When Ni₃S (Cmcm) (+3% biaxial strain in the (001) plane) is calculated with r2SCAN, the lowest Γ-point phonon frequency excluding acoustic modes (imaginary reported as negative) is 92.20 1/cm.
We ran PBEsol on perovskite potassium zinc trifluoride (+3% biaxial strain in the (001) plane, other dimensions held) and found that its lowest Γ-point phonon frequency excluding acoustic modes (imaginary reported as negative) is 96.50 1/cm.
We ran LDA on CdRh2In (Fm-3m) and found that its lowest Γ-point phonon frequency excluding acoustic modes (imaginary reported as negative) is 159.4 1/cm.
When LaRhSi (P4/nmm) (on the lattice of CaRhSi) is calculated with PBEsol, the lowest Γ-point phonon frequency excluding acoustic modes (imaginary reported as negative) is 93.18 1/cm.
We ran PBEsol on Y₂Sc₃N₅ (C2/m) and found that its lowest Γ-point phonon frequency excluding acoustic modes (imaginary reported as negative) is 129.4 1/cm.
When TaV₂W₂Mo (Amm2) is calculated with PBEsol, the lowest Γ-point phonon frequency excluding acoustic modes (imaginary reported as negative) is 123.0 1/cm, the e-ph coupling constant is 0.396 and the electron mean free path at 300 K is 8.679 nm.
When LiGePSe (R3m) is calculated with PBEsol, the lowest Γ-point phonon frequency excluding acoustic modes (imaginary reported as negative) is 54.64 1/cm.
We ran PET-MAD-S 1.6 (machine-learned potential) on B27 titanium monosilicide (+0.8% biaxial strain in the (100) plane) and found that its lowest Γ-point phonon frequency excluding acoustic modes (imaginary reported as negative) is 161.8 1/cm.
When Al5P3As2 (Imm2) is calculated with GFN1-xTB (tight binding), the lowest Γ-point phonon frequency excluding acoustic modes (imaginary reported as negative) is 61.76 1/cm.
We ran PBEsol on CdAs2PbO6 (R3) and found that its lowest Γ-point phonon frequency excluding acoustic modes (imaginary reported as negative) is 58.47 1/cm, its mean electronic dielectric constant ε_∞ is 4.849 and its orientationally averaged refractive index in the long-wavelength limit is 2.202.
When NiCo₂GeSi₂ (P4mm) is calculated with PBEsol, the lowest Γ-point phonon frequency excluding acoustic modes (imaginary reported as negative) is 73.69 1/cm.
We ran PBEsol on delta-Pd₂Al₃ (at 4.5 GPa) and found that its lowest Γ-point phonon frequency excluding acoustic modes (imaginary reported as negative) is 156.2 1/cm.
When GaPbIO6 (P312) (+0.5% biaxial strain in the (0001) plane) is calculated with r2SCAN, the lowest Γ-point phonon frequency excluding acoustic modes (imaginary reported as negative) is 78.35 1/cm, the mean electronic dielectric constant ε_∞ is 4.146 and the orientationally averaged refractive index in the long-wavelength limit is 2.036.
When Na₂Ag₃Br₅ (C2/m) is calculated with MACE-MPA-0 (machine-learned potential), the lowest Γ-point phonon frequency excluding acoustic modes (imaginary reported as negative) is 32.20 1/cm.
When Ta2WVC4 (Pmm2) is calculated with PBEsol, the lowest Γ-point phonon frequency excluding acoustic modes (imaginary reported as negative) is 116.8 1/cm, the e-ph coupling constant is 1.067 and the electron mean free path at 300 K is 1.655 nm.
We ran HSE06 on RbCa2Cl5 (Immm) and found that its lowest Γ-point phonon frequency excluding acoustic modes (imaginary reported as negative) is 33.62 1/cm.
When WNi6Sn (P4/mmm) is calculated with HSE06, the lowest Γ-point phonon frequency excluding acoustic modes (imaginary reported as negative) is 106.0 1/cm.
We ran r2SCAN on Cd₄S₂SeTe (I4̄2m) and found that its lowest Γ-point phonon frequency excluding acoustic modes (imaginary reported as negative) is 45.39 1/cm, its average lattice thermal conductivity at 300 K is 5.330 W/mK, its lattice thermal conductivity perpendicular to the c axis at 300 K is 5.577 W/mK, its phonon thermal conductivity along the c-axis at 300 K is 4.834 W/mK and its κ_l,avg (300 K, no isotope scattering) is 5.420 W/mK.
We ran r2SCAN on Mg₂Cd₂S₃Te (Cmmm) and found that its lowest Γ-point phonon frequency excluding acoustic modes (imaginary reported as negative) is 40.25 1/cm.
We ran r2SCAN on Mo3Co2Ni (P-6m2) (on the lattice of Mo3Ru2Ni) and found that its lowest Γ-point phonon frequency excluding acoustic modes (imaginary reported as negative) is -62.92 1/cm.
We ran PBEsol on NaCrTiS₄ (Cm) (at 5 GPa) and found that its lowest Γ-point phonon frequency excluding acoustic modes (imaginary reported as negative) is 98.56 1/cm.
We ran r2SCAN on PdNiO₂ (R3̄m) (+0.5% biaxial strain in the (0001) plane) and found that its lowest Γ-point phonon frequency excluding acoustic modes (imaginary reported as negative) is 146.6 1/cm.
We ran PBEsol on NbCo2Zn (Fm-3m) and found that its lowest Γ-point phonon frequency excluding acoustic modes (imaginary reported as negative) is 204.5 1/cm.
We ran HSEsol on LaZrCo₂Pb₂ (P3̄m1) and found that its lowest Γ-point phonon frequency excluding acoustic modes (imaginary reported as negative) is 93.96 1/cm.
We ran r2SCAN on BaB2ZrO6 (R-3) and found that its lowest Γ-point phonon frequency excluding acoustic modes (imaginary reported as negative) is 74.95 1/cm.
When Cd₃In₂GaP₃Se₃ (Cm) is calculated with PBEsol, the lowest Γ-point phonon frequency excluding acoustic modes (imaginary reported as negative) is 43.31 1/cm.
We ran MACE-MPA-0 (machine-learned potential) on K3NaMoWO8 (P3m1) and found that its lowest Γ-point phonon frequency excluding acoustic modes (imaginary reported as negative) is -30.06 1/cm.
When BaSrBi2O2Te3 (Cm) is calculated with MACE-MPA-0 (machine-learned potential), the lowest Γ-point phonon frequency excluding acoustic modes (imaginary reported as negative) is 42.38 1/cm.
We ran BEEF-vdW on cubic antiperovskite Sr₃SiO and found that its lowest Γ-point phonon frequency excluding acoustic modes (imaginary reported as negative) is 68.46 1/cm.
When YIn₂Te₂S₂ (Cm) (on the lattice of ScIn2Te2S2) is calculated with PET-OMAD-S (machine-learned potential), the lowest Γ-point phonon frequency excluding acoustic modes (imaginary reported as negative) is 18.50 1/cm.
We ran PBEsol on CaAu₂Al (P6₃/mmc) and found that its lowest Γ-point phonon frequency excluding acoustic modes (imaginary reported as negative) is 53.15 1/cm, its phonon-limited basal-plane resistivity at 300 K is 10.39 uOhm cm, its phonon-induced electrical resistivity in the c direction at 300 K is 35.19 uOhm cm, its e-ph coupling constant is 0.353 and its electron mean free path at 300 K is 10.79 nm.
We ran r2SCAN+D4 on Si₂CN₄ (Aea2) (-0.5% biaxial strain in the (001) plane) and found that its lowest Γ-point phonon frequency excluding acoustic modes (imaginary reported as negative) is 87.18 1/cm, its mean electronic dielectric constant ε_∞ is 3.349 and its orientationally averaged refractive index in the long-wavelength limit is 1.830.